Computed values

According to WC, a Sb-on-As substitution (Sb_As) in MgPt5As [No. 123] (1 out of 4) has a DOS near E_F (about ±0.4 eV) of 0.453 states/eV per atom.
At the OFR2 level, an Au-on-Ir substitution (Au_Ir) in D019 MoIr3 (1 out of 18) shows a DOS near E_F (about ±0.4 eV) of 0.701 states/eV per atom.
At the HSE level, Ba2Mg4In3Ga [No. 115] shows a DOS near E_F (about ±0.4 eV) of 0.531 states/eV per atom.
According to GGA-PBEsol, a Ni-on-Ge substitution (Ni_Ge) (site 2 of 2) in tantalum digermanide [No. 180] (Ni doping level: 16.7%) has a DOS near E_F (about ±0.4 eV) of 0.593 states/eV per atom.
At the r2SCAN+rVV10 level, Nb2W2STe7 [No. 156] shows a DOS near E_F (about ±0.4 eV) of 0.465 states/eV per atom.
According to r2SCAN+D3(BJ), Hf substituting for Sc in Sc2Pt3Al [R-3m] (25% Hf) has a DOS near E_F (about ±0.4 eV) of 0.516 states/eV per atom.
According to PBEsol+SOC, RhCu2 [No. 164] has a DOS near E_F (about ±0.4 eV) of 0.774 states/eV per atom.
According to r2SCAN+SOC, a Sb-on-Ge substitution (Sb_Ge) in Zr4RhGe [No. 97] (1 out of 4) has a DOS near E_F (about ±0.4 eV) of 0.952 states/eV per atom.
At the v2-sregTM level, Ni5Ga2Sb [I4/mmm] shows a DOS near E_F (about ±0.4 eV) of 0.530 states/eV per atom.
At the GGA-PBEsol level, a neutral vacancy on the W sublattice (V_W) (next to 4 Ti and 4 W) in TiW [No. 59] (supercell of 32 atoms) shows a DOS near E_F (about ±0.4 eV) of 1.186 states/eV per atom.
According to r2SCAN+SOC, a neutral vacancy on the Cu sublattice (V_Cu) in CaAgCu4 [No. 216] (supercell of 24 atoms) has a DOS near E_F (about ±0.4 eV) of 0.361 states/eV per atom.
According to WC, neutral antisite In on the Ag sublattice (In_Ag) in ScAg2In [No. 225] (supercell of 64 atoms) (remark: doubtful) has a DOS near E_F (about ±0.4 eV) of 0.421 states/eV per atom.